Calculated properties

ZrNi2Al5 intermetallic (space group I4/mmm, no. 139) by WC => density of states within about 0.2 eV of the Fermi level 0.312 states/eV per atom